Crystal; Space group; Case; Functional; Remark; Result
C; Fd-3m, cubic; H_{i}–Mg_{C}, charge +1, spin 1, about C3v symmetry, nucleus: Mg with 1 H at 1.58 Å and 10 C at 1.82 to 2.59 Å, part of the defect, 1.82 Å from the atom with the most spin; PBEsol on HSE06 geometries; the isotropic part lacks core polarization; "²⁵Mg isotropic hyperfine coupling constant 6.52 MHz; axial component b of the ²⁵Mg hyperfine tensor (A∥ = A_iso + 2b) 2.84 MHz"
a single Al adatom on Al(111) with Ga in a quarter of its top layer; -; -; DFT-PBEsol; "the same calculation in r2SCAN+rVV10 missed its lab check on metal adatoms; the added element's arrangement is assumed"; ΔE_ads from the free atom (negative = exothermic) -2.979 eV
near-interfacial O_i defect in an a-Hf0.5Zr0.5O2/a-SiO2 stack; -; on the a-Hf0.5Zr0.5O2 side, 5.8 Å from interface 2, bonds: 2 O at charge +2, 1 Hf and 2 Zr at charge -2; DFT (r2SCAN); "one site in one model; the defect moves or rebonds away from this site; not converged with the cell's size; its depth differs with its charge; the same calculation in HSE06 missed its lab check"; effective electron correlation energy, U_eff, of the defect in charge state -1 -0.87 eV
amorphous InGaZnO4 (cooled at 270 K/ps); -; "O atom (of a hydroxyl; neighbours Zn at 2.04 Å (which has 4 O), In at 2.15 Å (5 O), In at 2.28 Å (4 O); H at 1.005 Å; 1.01 Å from the defect) at interstitial H (charge -1; as a hydroxyl; nearest metals In at 2.4 Å, In at 2.6 Å, Zn at 2.6 Å, Zn at 2.8 Å and Ga at 2.9 Å)"; LAK on r2SCAN geometries; "such values missed their lab check; a learned potential made the glass; it may ionize in a larger cell; metals trap two of the electrons, and in HSE06 such forms are almost never as stable as charge +1; includes a lasting rearrangement of the glass; the sign means little, as η is near 1"; "nuclear quadrupole coupling constant C_Q of ¹⁷O -4.19 MHz; electric-field-gradient (EFG) asymmetry η 0.82"
Al2MgO4 spinel; Fd-3m, cubic; Sr_{Al} defect; r2SCAN with HSE06 band edges + a polaron self-interaction correction; "such peaks were too low in GaN; this method missed its lab check on levels"; peak emission energy Eem for electron capture at charge 0 (if radiative) 4.22 eV
Ti-site B in amorphous Ti42C17N41; -; site-averaged; RPBE on r2SCAN geometries; "not checked against measurements; a learned potential made the glass; some hops differ from the host atom's; only 1 site gave a value; sites were chosen for an easy hop of the host's atom"; "impurity–vacancy binding energy with a neighboring V_Ti (positive values mean attraction) 0.09 eV; ΔEa vs Ti self-diffusion, vacancy hop (barrier difference − binding) 1.03 eV"
a-SnO2; -; reaction Sn-O + CH3OH → Sn-OCH3 + H-O of one molecule with one Sn-O bond, at one 2.09 Å bond picked for a low product, with the attacked Sn bonded to 6 O, and the leaving O to 3 Sn at angles of 106° and 124° to the bond, with the molecule beside it, before it reacts; r2SCAN+rVV10; "a learned potential made the glass; other bonds change too"; "Bader charge on the attacked Sn atom 2.55 e; net Bader charge on the departing O -1.28 e; partial charge (Bader) on the molecule's O -1.20 e; AIM charge on the hydrogen atom being transferred 0.66 e"
interfacial N dangling bond backed by two Si and one Ga, with F added, in Si3N4 on the polar faces of GaN; -; depth 1.4 Å in a-Si3N4 from interface 1 with the Ga face (0001) of GaN; HISS; "one site in one model; shallow levels aren't counted; a lower structure may be missing"; thermodynamically stable charge state for all Fermi levels in the GaN gap 0.00 e
Ru2Al3; I4/mmm; In on Al's site, the lowest of the inequivalent sites, rich limits set by the pure elements or spontaneous vacancies, ignoring other compounds; PBEsol on r2SCAN geometries; not checked against measurements; "In impurity formation energy in the Ru-rich limit, referenced to bulk In 0.47 eV; In impurity formation energy in the Al-rich limit, referenced to bulk In 1.58 eV"
GaN (0001) bearing three Cl atoms for each four Ga atoms of the top layer; -; one impact of a neutral 15 eV Ar atom, at normal incidence, aiming point 0.1 Å from the highest-lying atom (Cl), impact line 0.13 Å from Cl 2.1 Å higher than the top and 0.40 Å from Ga at the top, slab temperature 0 K, at the maximum of the force on the projectile; PBEsol on r2SCAN geometries; "not checked against measurements; one trajectory, not a mean"; E_pot relative to the resting slab plus the isolated projectile 7.80 eV
Al3Nb; I4/mmm, tetragonal; Au_{Nb} defect, rich limits from the elemental reference phases or the onset of spontaneous vacancy formation, neglecting secondary compound phases; optB86b-vdW on r2SCAN geometries; not checked against measurements; "Au impurity formation energy in the Nb-rich limit, referenced to bulk Au 1.83 eV; Au impurity formation energy in the Al-rich limit, referenced to bulk Au 0.15 eV"
Ni(tmeda)Cl2* + AlH3* → Ni(tmeda)Cl* + AlH3Cl* on the Al-terminated NiAl(100) surface; -; tmeda: tetramethylethylenediamine; r2SCAN+rVV10//rev-vdW-DF2; this method puts whole depositions too far uphill; ΔE_rxn (species adsorbed separately) -0.13 eV
VSi2; P6222; F migration by the interstitial mechanism; DFT (r2SCAN); "not checked against measurements; reaching this path from the most stable site may cost more"; "classical migration barrier in the [001] direction (no zero-point correction) 0.55 eV; ZPE-corrected diffusion barrier along [001] 0.52 eV"
α-quartz GeO2; P3121, trigonal; Ni_{i} defect; DFT (r2SCAN); a lower state may be missing; "number of unpaired electrons in the +3 charge state 1; number of unpaired electrons in the +2 charge state 2; number of unpaired electrons in the +1 charge state 1; number of unpaired electrons in the 0 charge state 0.0; number of unpaired electrons in the -1 charge state 1; local magnetic moment on the Ni atom in charge state +3, within its PAW sphere 1.02 Bohr magnetons"
ligand exchange [Ge(H2O)4]²⁺ + C2H3O2⁻ ⇄ [Ge(C2H4O2)(OH)(H2O)]⁺ + 2 H2O in aqueous medium; -; ligand, in any protonation state: acetate; LC-ωPBE-D3(BJ)/SMD//B3LYP-D4 with no outer waters; "the same calculation in ωB97M-V/SMD missed its lab check; the method's mean absolute error on like measurements is 10.4 log units"; log10 of the stability constant at 25 °C 18.5
atom of copper in place of silicon at the coincidence boundary between (0001)-oriented ruthenium and the Si-terminated (111) face of CoSi2; -; solute substituted into the most open Si site, one per 0.86 nm², 7:13 surface cells matched, rotation angle 5.2°, Ru strains 2% and 2%; DFT (r2SCAN); "not checked against measurements; an idealized interface, with no sites tried inside the Ru"; segregation energy relative to a substitutional site in bulk CoSi2 (negative = favorable segregation) -0.37 eV
amorphous Al2O3 layer between (001)-oriented TaN electrodes with an additional 4.8 oxygen atoms per square nanometre; -; "O atom (bonded to 3 Al at 1.79 to 1.97 Å; 2.6 Å from the defect's centre; 3.8 Å into the amorphous Al2O3 from the electrode's outer plane) at F on O's site (2.1 Å into the amorphous Al2O3 from the electrode's outer plane) in a stack"; PBEsol ΔSCF on r2SCAN geometries; "atoms' shifts narrowly missed their lab check; one small model of the interface; the stack has a lower, rebuilt form"; "O 1s chemical shift relative to the same atom in the absence of the defect 0.30 eV; initial-state contribution to the O 1s core-level shift relative to the same atom without the defect 0.22 eV; final-state term of ΔEB(O 1s) relative to the same atom in the defect-free model 0.08 eV"
amorphous In-Zn oxide (In:Zn = 2:1); -; "O atom (bonded to 4 In; 3.56 Å from the defect) at an O vacancy (charge +2; the missing O was bonded to 3 In; nearest metals In at 2.0 Å, In at 2.0 Å, In at 2.2 Å, In at 3.4 Å and In at 3.4 Å)"; HSE06 on r2SCAN geometries; "such values missed their lab check; a learned potential made the glass; the sign means little, as η is near 1"; nuclear quadrupole coupling constant C_Q of ¹⁷O 1.65 MHz
A-type La2O3; -; Ti_{La} defect, spin-polarized, total moment 0 μB at charge state -1 and 1 μB at charge state -2; HISS; "the spin is unsure; a lower electronic state was found; the host also self-traps holes; such values missed their lab check"; vertical photoluminescence energy for hole capture at charge -2 4.30 eV
a-ZrO2-coated a-Al2O3; -; "interstitial H (charge -1; 3.1 Å into the amorphous Al2O3 from the interface; nearest its centre are H at 0.0 Å, Al at 1.6 Å and O at 2.5 Å) in a stack"; PBEsol on HSE06 geometries; "atoms' shifts narrowly missed their lab check; one small model of the interface; includes a wider rearrangement of the stack"; "initial-state O 1s BE shift due to the defect for the atom with the higher of 2 distinct values 3.1 Å from its center -0.16 eV; defect-induced Al 2p core-level binding energy shift (initial-state approximation, single atom at 3.2 Å from the defect centre, lower-valued of 2 groups there) -0.13 eV; initial-state Al 2p BE shift due to the defect for the atom with the higher of 2 distinct values 3.2 Å from its center 0.09 eV"
Cu; Fm-3m; adsorbed atomic I on the (111) surface, unreconstructed, with the B step (close-packed, with a triangular microfacet), on the vicinal (332) surface with terraces 11.7 Å wide, one I per 7.6 Å of step; RPBE on rescaled PBEsol geometries; the same calculation in r2SCAN+rVV10 missed its lab check; "energetic preference for the best step site over the best terrace site (positive for accumulation at steps) 0.23 eV; change in step formation energy per unit length when I moves from a terrace site to a step site -30 meV/Å; base-10 logarithm of the occupation of the most favourable step site relative to the most favourable terrace site (dilute Boltzmann approximation, 25 °C) 3.9; base-10 logarithm of the occupation of the most favourable step site relative to the most favourable terrace site (dilute Boltzmann approximation, 200 °C) 2.5; base-10 logarithm of the occupation of the most favourable step site relative to the most favourable terrace site (dilute Boltzmann approximation, 400 °C) 1.7"
initially clean buckled-dimer Si(100)-p(2×2) with 13.5 F atoms added per nm²; -; one impact of a neutral 25 eV H atom, normal incidence, aimed 0.1 Å from the highest Si atom, on a line passing 1.30 Å from F 0.8 Å above the top and 1.50 Å from F 0.6 Å above the top, slab at 0 K, at the moment of greatest force on the projectile; r2SCAN+rVV10 on r2SCAN geometries; "not checked against measurements; the pseudopotentials make the closest collision's repulsion too low; one trajectory, not a mean"; E_pot relative to the resting slab plus the isolated projectile 24.20 eV
ZB InP; -; Ge_{P} defect, spin-polarized, total moment 1 μB at charge state 0 and 0 μB at charge state -1; DFT (r2SCAN); such barriers missed their lab check, and real ones can be far lower; classical barrier for electron capture at charge state 0 (configuration-coordinate diagram) 0.59 eV
lone iridium adatom at a B step on Ir(111) whose edge has antimony in every second site; -; -; transition-state theory on r2SCAN+rVV10; "this method missed its lab check on barriers; the search for paths was incomplete; the adatom is metastable, as it's lower once it enters or rearranges the surface; a saddle lies slightly off the traced path; the added element's arrangement is assumed"; step-down hop rate per path at 25 °C 8.9e-07 s⁻¹